Formula, Symmetry, Case, Theory, Remark, Work function Φ [eV]
orthorhombic LaZr2Sn (001) surface, "Cmcm, #63", 4.4 Å film, GGA-PBEsol, -, 3.33
orthorhombic NbAu (100) surface, "Cmme, #67", 7.2 Å film, r²SCAN, -, 4.41
orthorhombic RhCu5Al6 (010) surface, "Cmmm, #65", 18.9 Å film, optB88-vdW, -, 4.76
BaSrZnAl, R3m, "(11-20) surface, 4.5 Å film", r²SCAN, -, 2.59
orthorhombic NbWSSe3, "Pmn2_1, #31", "2D slab, 1 layer", rVV10, doubtful, 5.60
orthorhombic ScMo5 (010) surface, "Cmmm, #65", 9.6 Å film, optPBE-vdW, -, 4.16
monoclinic SrAgCrTe3 (001) surface, "P2_1/m, #11", 9.4 Å film, optB88-vdW, -, 5.13
orthorhombic SrPdNiAl5 (010) surface, "Imm2, #44", 10.8 Å film, optPBE-vdW, -, 4.03